DFT results

GeSi5 (space group Imm2), +2% uniaxial strain along [001] by r²SCAN -> total energy per atom referenced to zero strain 3.359 meV per atom, uniaxial normal stress (compression negative) 2.689 GPa
rhombohedral In4Al4SbAs7 (space group R3m, #160) by r²SCAN (remark: without LO-TO splitting) -> maximum zone-center phonon frequency (no LO-TO splitting) 372 cm⁻¹